DFT results

According to r²SCANh, Ca8In2O11 (Cmcm, orthorhombic) has a net magnetization of 0.00 μ_B/atom. According to r2SCAN meta-GGA, the (119) surface plane of WAl3 (C2/m, monoclinic) has a workfunction of 4.42 eV. According to r2SCAN meta-GGA, the (0001) surface plane of LiTi2CO2 (P63/mmc, hexagonal) has a workfunction of 1.27 eV. According to r²SCAN+rVV10, AgCuZnSnSe4 (I-4, tetragonal) has a G of 20 GPa and an elastic modulus of 54 GPa. According to r²SCAN+rVV10, LaAg3Sb2S6 (R3, rhombohedral) has a net magnetization of 0.00 μ_B/atom. At the r2SCAN meta-GGA level, Mg4Ti3N6 (R3, rhombohedral) shows a D_calc of 3.90 g/cm3, a formation energy with respect to competing phases of 71 meV per atom and an energy of cohesion of 5.19 eV atom⁻¹. At the r²SCAN+rVV10 level, BiAlO4 (Cmmm, orthorhombic) shows an E_form of -1.91 eV atom⁻¹. According to HSE06 hybrid DFT, Sc3AsSe3 (I4132, cubic) has a calculated bandgap energy of 0.60 eV. According to r2SCAN meta-GGA, Na2HfNbSi2O8(PO4) (Cc, monoclinic) has an E_form of -2.90 eV atom⁻¹. According to r²SCAN+rVV10, ScHf3C3 (P2/m, monoclinic) has a V/N of 14.3 Å³ per atom. Measurements on FeOF (rutile, P42/mnm) find a density of 4.56 g/cm³ (X-ray density, X-ray cell). According to r²SCAN+U, iron oxyfluoride (P2/m, monoclinic) has a D_calc of 4.60 g/cm3 and a formation energy with respect to competing phases of 21 meV per atom. According to r²SCAN+U, GaCrMo2O8 (Immm, orthorhombic) has a formation energy with respect to competing phases of 6 meV per atom. At the r2SCAN meta-GGA level, the (101) surface plane of YTaC2 (Pnma, orthorhombic) shows a surface energy σ of 1.78 J/m^2. According to HSE06 hybrid DFT, LuV2O6 (P-1, triclinic) has a V/N of 11.7 Å³ per atom. According to r2SCAN meta-GGA, hafnium monosilicide (Cmcm, orthorhombic) has a G of 102 GPa and an elastic modulus of 254 GPa. According to r2SCAN meta-GGA, the (110) surface plane of LuSc2WRu4 (P4/mmm, tetragonal) has a surface energy σ of 2.36 J/m^2. At the r2SCAN meta-GGA level, Nd6Mg3GeSe14 (P3, trigonal) shows a G of 26 GPa and an elastic modulus of 67 GPa. At the r2SCAN meta-GGA level, Bi2TiWO8 (P2221, orthorhombic) shows a bulk modulus K of 93 GPa. According to r²SCAN+rVV10, NaDyO2 (R-3m, rhombohedral) has an E_form of -3.12 eV atom⁻¹. According to r2SCAN meta-GGA, wurtsalt ZnZrN2 (remark: no self-trapped carrier was found) has a STH binding energy of 0.00 eV. At the an optimally tuned hybrid (PBE-based, with a spin-orbit correction) level, willemite-type zinc germanate shows a calculated Eg^dir − Eg (optimally tuned hybrid) of 0.00 eV. According to r2SCAN meta-GGA, RbYTeSe (R3m) has a V/N of 34.0 Å³ per atom. At the r²SCAN+rVV10, against HSE06's band edges level, a S dopant on a Br site in ordered Hg0.5Zn0.5Br2 (I-4, tetragonal) shows a donor ionization energy of 2.11 eV, an acceptor energy level EA measured from the top of the valence band of 1.59 eV, a deepest defect level measured from the nearest band edge of 1.59 eV, a defect-related photoluminescence (PL) peak energy of 1.05 eV and a classical carrier capture barrier ΔEb of 0.51 eV. According to r2SCAN meta-GGA, the (210) surface of MgAuAl (F-43m) has a workfunction of 4.04 eV. At the r²SCAN+U+rVV10 level, the (011) surface plane of Cu3O2(O2) (P-1, triclinic) shows a surface energy σ of 1.11 J/m^2. At the r²SCAN+rVV10 level, Ba5Bi3O (I4/mcm, tetragonal) shows an elongation of the Wulff polyhedron of 1.07, a Wulff shape flatness of 1, a surface area fraction of the dominant form on the equilibrium crystal shape of 27 %, a weighted surface energy of the Wulff shape of 0.58 J/m^2, an energy of formation for a particle 5 nanometres in size of -1.412 eV atom⁻¹ and a particle sphericity from the Wulff construction of 0.95. At the HSE06+D3 level, BaC2 (R-3m) shows a net magnetization of 0.00 μ_B/atom. At the r²SCAN+rVV10 level, Pd2Ta5Mo2N6 (P63/mmc) shows a V/N of 11.5 Å³ per atom. At the r2SCAN meta-GGA level, rhombohedral lanthanum gallate (R-3c, rhombohedral) shows an E_form of -2.96 eV atom⁻¹. According to r2SCAN meta-GGA, Zr2CO (I41/amd, tetragonal) has a net magnetization of 0.00 μ_B/atom. According to r2SCAN meta-GGA, Zr3SiC2 (P63/mmc) has a net magnetization of 0.00 μ_B/atom. At the r2SCAN meta-GGA level, the (20-21) surface plane of LaRu3B2 (P6/mmm, hexagonal) shows a workfunction of 3.39 eV.